Computed values

α-AlF3(01-12) (CN = 5 site), reaction Al* + CO(g) → Al(CO)* at a top Al atom (originally bonded to 5 F), A = 1.92 nm² per surface cell by RPBE//r²SCAN+rVV10 (remark: not checked against measurements) -> ligand-uptake reaction energy -0.43 eV
bare alpha-Al2O3(0001), reaction Al(dmae)2* + Hdmae(g) → Al(dmae)3* + H* (on O) (dmae = 2-dimethylaminoethoxide) at a top Al atom (originally bonded to 3 O), A = 1.37 nm² per surface cell by ωB97M-V//r²SCAN+rVV10 (remark: not checked against measurements; a state may be metastable; crowded by its periodic images) -> ligand-uptake reaction energy -1.76 eV
(010) surface of fluorinated β-Ga2O3, 11.6 F atoms/nm², reaction Ga* + THF(g) → Ga(THF)* at a top Ga atom (originally bonded to 3 F and 2 O), A = 1.37 nm² per surface cell by r²SCAN+rVV10 (remark: not checked against measurements; the surface is metastable, as it has a lower form) -> ligand-uptake reaction energy -1.88 eV
NiCl2(10-14) slab, reaction Ni(SMe2)* + SMe2(g) → Ni(SMe2)2* at a top Ni atom (originally bonded to 5 Cl), A = 1.44 nm² per surface cell by rev-vdW-DF2//r²SCAN+rVV10 (remark: not checked against measurements) -> ligand-uptake reaction energy -0.65 eV
bare bixbyite In2O3(111), reaction In(hfac)2* + Hhfac(g) → In(hfac)3* + H* (on O) at a top In atom (originally bonded to 5 O), 1.78 nm² cell by r²SCAN+rVV10 (remark: not checked against measurements; a state may be metastable; crowded by its periodic images) -> ligand-uptake reaction energy -1.44 eV
non-crystalline HfO2 with 6.7 F atoms per square nanometre, reaction Hf* + F* + SiBr4(g) → HfBr* + SiFBr3(g) at a top Hf atom (originally bonded to 5 F and 1 O), A = 1.19 nm² per surface cell by RPBE//r²SCAN+rVV10 (remark: not checked against measurements; one patch of a glass that a learned potential made; the surface is metastable, as it has a lower form) -> ligand-uptake reaction energy -0.09 eV
fluorinated rutile SnO2(110), with 9.3 F per nm², reaction SnCl* + F* + HCl(g) → SnCl2* + HF(g) at a top Sn atom (originally bonded to 5 O and 1 F), 1.29 nm² cell by ωB97M-V//r²SCAN+rVV10 (remark: not checked against measurements; a state may be metastable; sensitive to the slab's thickness) -> ligand-uptake reaction energy 2.57 eV
bare wz-ZnO(10-10), reaction Zn(OCH3)* + CH3OH(g) → Zn(OCH3)2* + H* (on O) at a top Zn atom (originally bonded to 3 O), A = 1.34 nm² per surface cell by r²SCAN+rVV10 (remark: not checked against measurements; a state may be metastable) -> ligand-uptake reaction energy -1.50 eV
a-HfF4, reaction Hf(CO)* + CO(g) → Hf(CO)2* at a top Hf atom (originally bonded to 6 F), A = 1.39 nm² per surface cell by RPBE//r²SCAN+rVV10 (remark: not checked against measurements; a state may be metastable; one site of one small amorphous model) -> ligand-uptake reaction energy 0.61 eV
five-coordinate site of GaF3(01-12), reaction Ga(CH3)* + F* + Al(CH3)3(g) → Ga(CH3)2* + AlF(CH3)2(g) at a top Ga atom (originally bonded to 5 F), A = 2.01 nm² per surface cell by ωB97M-V//r²SCAN+rVV10 (remark: not checked against measurements; a state may be metastable) -> ligand-uptake reaction energy -0.22 eV
SnF4(001) slab, reaction Sn* + NH3(g) → Sn(NH3)* at a top Sn atom (originally bonded to 6 F), A = 1.65 nm² per surface cell by HSE06-D3(BJ)//r²SCAN+rVV10 (remark: not checked against measurements) -> ligand-uptake reaction energy -1.28 eV
CoCl2(10-14) slab, reaction Co* + Cl* + HI(g) → CoI* + HCl(g) at a top Co atom (originally bonded to 5 Cl), A = 1.49 nm² per surface cell by ωB97M-V//r²SCAN+rVV10 (remark: not checked against measurements) -> ligand-uptake reaction energy -0.11 eV
adsorbate-free m-ZrO2(-111), reaction Zr(CF3COO)* + CF3COOH(g) → Zr(CF3COO)2* + H* (on O) at a top Zr atom (originally bonded to 6 O), A = 1.33 nm² per surface cell by ωB97M-V//r²SCAN+rVV10 (remark: not checked against measurements; a state may be metastable) -> ligand-uptake reaction energy -2.35 eV
fluorinated anatase TiO2(101), with 10.3 F per nm², reaction Ti* + F* + CH4(g) → Ti(CH3)* + HF(g) at a top Ti atom (originally bonded to 4 O and 2 F), A = 1.16 nm² per surface cell by rev-vdW-DF2//r²SCAN+rVV10 (remark: not checked against measurements; a state may be metastable) -> ligand-uptake reaction energy 1.96 eV
YF3(010), reaction YCl* + F* + HCl(g) → YCl2* + HF(g) at a top Y atom (originally bonded to 8 F), 1.66 nm² cell by RPBE//r²SCAN+rVV10 (remark: not checked against measurements) -> ligand-uptake reaction energy 0.33 eV
MnCl2(10-14) slab, reaction Mn* + CO(g) → Mn(CO)* at a top Mn atom (originally bonded to 5 Cl), A = 1.58 nm² per surface cell by RPBE//r²SCAN+rVV10 (remark: not checked against measurements) -> ligand-uptake reaction energy -0.09 eV
a-HfOF2, reaction HfCl3* + F* + HCl(g) → HfCl4* + HF(g) at a top Hf atom (originally bonded to 6 F), A = 1.39 nm² per surface cell by r²SCAN+rVV10 (remark: not checked against measurements; a state may be metastable; one site of one small amorphous model) -> ligand-uptake reaction energy 0.62 eV
(-111) surface of β-ZrF4, reaction ZrCl* + F* + SiCl4(g) → ZrCl2* + SiFCl3(g) at a top Zr atom (originally bonded to 6 F), A = 1.80 nm² per surface cell by ωB97M-V//r²SCAN+rVV10 (remark: not checked against measurements) -> ligand-uptake reaction energy 0.00 eV
InF3(01-12) slab, reaction In(OCH3)2* + F* + CH3OH(g) → In(OCH3)3* + HF(g) at a top In atom (originally bonded to 6 F), A = 1.17 nm² per surface cell by r²SCAN+rVV10 (remark: not checked against measurements) -> ligand-uptake reaction energy 0.32 eV
amorphous AlOF, reaction Al(C2H5)2* + F* + Zn(C2H5)2(g) → Al(C2H5)3* + ZnF(C2H5)(g) at a top Al atom (originally bonded to 4 F and 2 O), in a rebuilt form of the surface, 1.39 nm² cell by RPBE//r²SCAN+rVV10 (remark: not checked against measurements; a state may be metastable; one site of one small amorphous model) -> ligand-uptake reaction energy 1.91 eV
GaN(0001), with three F for every four top Ga atoms, reaction Ga(CH3)* + F* + CH4(g) → Ga(CH3)2* + HF(g) at a top Ga atom (originally bonded to 3 N and 3 F), A = 1.40 nm² per surface cell by RPBE//r²SCAN+rVV10 (remark: not checked against measurements; a state may be metastable; the polar slab has an unscreened field) -> ligand-uptake reaction energy 2.96 eV
a-SiO2 with 1.4 free OH/nm², reaction Si* + CF3COOH(g) → Si(CF3COO)* + H* (on O) at a top Si atom (originally bonded to 4 O), A = 1.45 nm² per surface cell by ωB97M-V//r²SCAN+rVV10 (remark: not checked against measurements; one patch of a glass that a learned potential made; the site is in a strained three-membered ring; the surface is metastable, as it has a lower form) -> ligand-uptake reaction energy -1.66 eV
bare (100) facet of MnO, reaction Mn* + Hacac(g) → Mn(acac)* + H* (on O) at a top Mn atom (originally bonded to 5 O), A = 1.35 nm² per surface cell by r²SCAN+rVV10 (remark: not checked against measurements) -> ligand-uptake reaction energy -1.52 eV
(100) surface of β-ZrF4, reaction ZrH2* + F* + SiH4(g) → ZrH3* + SiH3F(g) at a top Zr atom (originally bonded to 6 F), A = 1.54 nm² per surface cell by ωB97M-V//r²SCAN+rVV10 (remark: not checked against measurements) -> ligand-uptake reaction energy 1.18 eV
LaF3(0001), reaction La(CH3)* + F* + Al(CH3)3(g) → La(CH3)2* + AlF(CH3)2(g) at a top La atom (originally bonded to 9 F), 1.33 nm² cell by r²SCAN+rVV10 (remark: not checked against measurements) -> ligand-uptake reaction energy 0.90 eV
MgCl2(10-14) slab, reaction Mg* + Cl* + CH4(g) → Mg(CH3)* + HCl(g) at a top Mg atom (originally bonded to 5 Cl), A = 1.56 nm² per surface cell by rev-vdW-DF2//r²SCAN+rVV10 (remark: not checked against measurements) -> ligand-uptake reaction energy 2.71 eV
MgF2(110), reaction MgH* + F* + SiH4(g) → MgH2* + SiH3F(g) at a top Mg atom (originally bonded to 5 F), 1.58 nm² cell by RPBE//r²SCAN+rVV10 (remark: not checked against measurements; a state may be metastable) -> ligand-uptake reaction energy 1.25 eV
ScF3(100) at its fivefold site, reaction Sc* + F* + HI(g) → ScI* + HF(g) at a top Sc atom (originally bonded to 5 F), 1.62 nm² cell by ωB97M-V//r²SCAN+rVV10 (remark: not checked against measurements) -> ligand-uptake reaction energy -0.05 eV